Calculations on an ordered monolayer of the phosphonic acid C18H39O3P (R-PO(OH)2 → RPO3* + H2, R = octadecyl) on bare (111)-oriented silver surface (4.63 molecules/nm², 1 per cell) with optB88-vdW on rev-vdW-DF2 geometries (remark: not checked against measurements; noisy by about 0.05 eV) yield a bare-substrate work function of 4.78 eV.
Calculations on an ordered monolayer of the sulfonic acid C4H10O3S (R-SO3H → RSO3* + H*, R = butyl, H* on a surface anion) on clean (110) facet of RuO₂ (3.4 molecules/nm², 2 per cell) with rev-vdW-DF2 (remark: not checked against measurements; r2SCAN+rVV10's magnetism here may be an artefact) yield a bare-substrate work function of 5.68 eV.
Calculations on an ordered monolayer of the thiol C6H5F9S (R-SH → RS* + ½ H2, R = 1H,1H,2H,2H-perfluorohexyl) on bare Al(111) (2.9 molecules per nm², 1 per cell) with optB88-vdW on rev-vdW-DF2 geometries (remark: not checked against measurements; noisy by about 0.05 eV) yield a bare-substrate work function of 4.20 eV.
Calculations on an ordered monolayer of the carboxylic acid C12H25NO2 (R-COOH → RCOO* + ½ H2, R = 11-aminoundecyl) on bare (110)-oriented tantalum surface (5.21 molecules/nm², 2 per cell) with rev-vdW-DF2 (remark: not checked against measurements) yield a bare-substrate work function of 5.02 eV.
With optB88-vdW on rev-vdW-DF2 geometries, we obtain for an ordered monolayer of the phosphonic acid C10H6F17O3P (R-PO(OH)2 → RPO3H* + ½ H2, R = 1H,1H,2H,2H-perfluorodecyl) on bare Pd(111) (2.54 molecules per nm², 1 per cell) (remark: not checked against measurements; r2SCAN+rVV10's magnetism here may be an artefact; noisy by about 0.05 eV) a bare-substrate work function of 5.60 eV.
Calculations on an ordered monolayer of the thiol C11H22S (R-SH → RS* + ½ H2, R = undec-10-enyl) on bare (111)-oriented gold surface (5.49 molecules/nm², 2 per cell) with r²SCAN+rVV10 on rev-vdW-DF2 geometries (remark: not checked against measurements; without the herringbone reconstruction) yield a bare-substrate work function of 5.28 eV.
Calculations on an ordered monolayer of the carboxylic acid C19H38O2 (R-COOH → RCOO* + ½ H2, R = octadecyl) on bare (110)-oriented copper surface (5.58 molecules/nm², 1 per cell) with rev-vdW-DF2 (remark: not checked against measurements) yield a bare-substrate work function of 4.72 eV.
With optB88-vdW on rev-vdW-DF2 geometries, we obtain for an ordered monolayer of the thiol C18H38S (R-SH → RS* + ½ H2, R = octadecyl) on bare WC(0001), ending in W (4.55 molecules/nm², 1 per cell) (remark: not checked against measurements; noisy by about 0.05 eV) a bare-substrate work function of 5.07 eV.
Calculations on an ordered monolayer of the carboxylic acid C9H18O2 (R-COOH → RCOO* + ½ H2, R = octyl) on bare (111)-oriented rhodium surface (5.36 molecules/nm², 1 per cell) with optB88-vdW on rev-vdW-DF2 geometries (remark: not checked against measurements; noisy by about 0.05 eV) yield a bare-substrate work function of 5.46 eV.
Calculations on an ordered monolayer of the phosphonic acid C4H11O3P (R-PO(OH)2 → RPO3* + H2, R = butyl) on clean (110) facet of NiAl (3.46 molecules/nm², 2 per cell) with r²SCAN+rVV10 on rev-vdW-DF2 geometries (remark: not checked against measurements) yield a bare-substrate work function of 4.88 eV.
Calculations on an ordered monolayer of the thiol C8H18S (R-SH → RS* + ½ H2, R = octyl) on adsorbate-free β-phase Mo₂N(001) (5.54 molecules/nm², 1 per cell) with rev-vdW-DF2 (remark: not checked against measurements; r2SCAN+rVV10's magnetism here may be an artefact) yield a bare-substrate work function of 4.14 eV.
Calculations on an ordered monolayer of the amine C6H7N (R-NH2 → RNH2*, R = phenyl) on bare (111)-oriented platinum surface (4.28 molecules/nm², 2 per cell) with optB88-vdW on rev-vdW-DF2 geometries (remark: not checked against measurements; noisy by about 0.05 eV) yield a bare-substrate work function of 5.99 eV.
With rev-vdW-DF2, we obtain for an ordered monolayer of the carboxylic acid C9H18O2 (R-COOH → RCOO* + ½ H2, R = octyl) on bare (111)-oriented iridium surface (5.24 molecules/nm², 1 per cell) (remark: not checked against measurements) a bare-substrate work function of 5.79 eV.
With BEEF-vdW on rev-vdW-DF2 geometries, we obtain for an ordered monolayer of C6H6O (R-OH → RO* + ½ H2, R = phenyl) on clean (100) facet of TiN (3.2 molecules/nm², 2 per cell) (remark: not checked against measurements) a bare-substrate work function of 3.14 eV.
With optB88-vdW on rev-vdW-DF2 geometries, we obtain for an ordered monolayer of the alcohol C10H5F17O (R-OH → RO* + ½ H2, R = 1H,1H,2H,2H-perfluorodecyl) on bare (0001)-oriented ruthenium surface (2.65 molecules/nm², 1 per cell) (remark: not checked against measurements; noisy by about 0.05 eV) a bare-substrate work function of 5.33 eV.
Calculations on an ordered monolayer of the carboxylic acid C11H5F17O2 (R-COOH → RCOO* + ½ H2, R = 1H,1H,2H,2H-perfluorodecyl) on clean (110) facet of RuAl (2.28 molecules/nm², 2 per cell) with optB88-vdW on rev-vdW-DF2 geometries (remark: not checked against measurements; r2SCAN+rVV10's magnetism here may be an artefact; noisy by about 0.05 eV) yield a bare-substrate work function of 4.93 eV.